DFT results

amorphous In-Ga-Zn oxide (In:Ga:Zn = 3:1:1), 14 Zn atoms, defect-free, quenched sample 8; r2SCAN meta-GGA (remark: not checked against measurements; a learned potential made the glass); mean initial-state Zn 1s binding-energy shift (of the 9 bonded to 4 O, relative to the mean of all): 0.01 eV; mean initial-state Zn 1s binding-energy shift (of the 3 bonded to 5 O, relative to the mean of all): -0.27 eV